* Mo (molybdenum) (Im-3m), substitutional rhenium: LAK + defect scattering theory (remark: spin-orbit coupling would change it) residual resistivity per atomic percent in the dilute limit 0.217 μΩ cm per at.%
* gas-phase dissociative ionization e⁻ + InMe2(OiPr) → InMe2 + OiPr⁺ (rearranged) + 2 e⁻: PBE0-D3(BJ)//ωB97X-D3(BJ) (remark: not checked against measurements) reaction threshold energy from thermochemistry at 0 K 8.92 eV
* zinc-blende boron phosphide (F-43m), tin on the phosphorus site: DD-RSH-CAM nearest-neighbour Sn–B distance, charge state -1 2.15 Å, off-center displacement of Sn (charge state -1) 0.01 Å
* zinc-blende silicon carbide, iron on the carbon site, neutral, Fe relaxed off-center, resembling a vacancy-interstitial pair: hybrid DFT (HSE06) (remark: from a small supercell, whose images affect the defect strongly) distance r(Fe–Si) to the 3 nearest Si atoms adjacent to Fe or to its site before relaxation 2.05 Å, Fe–Si stretching force constant for the 3 nearest Si atoms among the neighbors of Fe and of its initial site 15.2 eV/Å², distance r(Fe–C) to the 3 nearest C atoms adjacent to Fe or to its site before relaxation 2.22 Å, Fe–C stretching force constant for the 3 nearest C atoms among the neighbors of Fe and of its initial site 3.6 eV/Å², interatomic distance between Fe and the 4th nearest of the silicon atoms neighboring it or its starting position 2.84 Å, radial force constant for the 4th shortest Fe–Si contact (counting Si atoms neighbouring Fe or its unrelaxed site) -4.0 eV/Å²
* ZrO2 (zirconia) (Pca21), titanium on the zirconium site: DFT (r2SCAN) nearest-neighbour Ti–O distance, charge state -1 2.00 Å, off-center displacement of Ti (charge state -1) 0.08 Å, nearest-neighbour Ti–O distance, charge state -2 2.13 Å, off-center displacement of Ti (charge state -2) 0.09 Å
* 2H-tungsten diselenide, interstitial lithium: r2SCAN+rVV10 with HSE06 band edges (remark: a lower state may be missing) highest thermodynamically stable charge state 1 e, lowest stable defect charge state 0.00 e
* m-hafnium oxide, tungsten on the hafnium site, charge -1, spin 3/2, about C1 symmetry, nucleus: W with 7 O at 2.03 to 2.72 Å, part of the defect and with the most spin: hybrid DFT (HSE06) net unpaired spin inside the atomic Voronoi polyhedron 2.261 electrons, atomic s spin population ρs (PAW sphere) 0.107 electrons, PAW-sphere p spin population of the atom 0.005 electrons, d contribution to the site's PAW-sphere spin magnetisation 2.110 electrons, f-projected spin magnetization within the atom's PAW sphere 0.002 electrons
* reaction AlH(Cp)* → AlH* + (Cp)* on Al-terminated RuAl(100): RPBE//rev-vdW-DF2 (remark: DFT didn't follow the whole path) intrinsic activation energy of the surface step, from the adsorbed reactant 0.45 eV
* reaction iPr-amd* → CH3CH(CH2)NC(CH3)NCH(CH3)CH3* + H* on Al/Co-terminated CoAl(110), iPr-amd: N,N'-diisopropylacetamidinate: r2SCAN+rVV10//rev-vdW-DF2 (remark: the same calculation in rev-vdW-DF2 missed its lab check; the program warned about an electronic state; the slab's lower magnetic state isn't used) intrinsic activation energy of the surface step, from the adsorbed reactant 0.28 eV
* gas-phase dissociative electron attachment e⁻ + Si(vinyl)Cl2 → SiCl2⁻ + C2H3: CCSD(T)//ωB97X-D3(BJ) (remark: not checked against measurements) reaction threshold energy from thermochemistry at 0 K 1.19 eV
* (001)-(2×1) surface of Si, clean away from the reaction site, reaction SH* → S* + H* (decomposition of an adsorbed fragment; the group's H moves to a surface Si atom that is two bonds from its site, and its S atom bonds to a surface Si atom that is two bonds from its site) at the two atoms of one dimer (Si-SH and Si-H), in-plane supercell area 2.36 nm²: RPBE//r2SCAN+rVV10 (remark: not checked against measurements; its electronic state is in doubt) energy change of the reaction -0.11 eV
* bare α-Al2O3(0001), ordered monolayer of the carboxylic acid C11H5F17O2 (R-COOH → RCOO* + H*, R = 1H,1H,2H,2H-perfluorodecyl, H* on a surface anion), 3.41 molecules per nm², 2 per cell: BEEF-vdW on rev-vdW-DF2 geometries (remark: this kind of calculation missed its lab check; such changes were mostly too negative; includes a rearrangement of the surface) ΔWF upon coating (vacuum-level offset, band bending not included) 0.73 eV